First-principles data

formula  symmetry  system  method  remark  result
Ba2InSbO6  Fm-3m  Ga substituting for In, 1 in 4  GAM  doubtful: it includes the strain energy of another functional's geometry  ΔE_sub 0.0 eV
Rb2TiF5  Immm  -  DFT (r2SCAN)  -  magnetic moment per atom 0.1 μ_B/atom
ZrPd2Al5(100) surface  I4/mmm  10.2 Å thick layer  optB88-vdW  doubtful: it includes the strain energy of another functional's geometry  E_surf 1.7 J/m2
K3NO3  I4cm  S(O) (6-fold site), on 1 of 12 sublattice sites  hybrid DFT (HSE06)  doubtful: it includes the strain energy of another functional's geometry  ΔE_sub 0.2 eV